Simulation summary

r2SCAN on r2SCAN+rVV10 geometries gives a surface Hf atom (bonded to 3 O and 4 F, and to O of the adsorbate; 2.1 Å below the adsorbate-free surface's top heavy atom) beside intact adsorbed H2O2 on F-terminated m-HfO$_2$($\bar{1}$11) (18.3 F nm⁻²) (areal coverage of 0.76 per square nanometer) (remark: the surface is metastable, as it has a lower form; a bond of the surface opens) an atoms-in-molecules (AIM) charge on Hf in the ground state of 2.72 e and a final-state partial charge on Hf from Bader analysis, including the charge of the core hole of 2.89 e.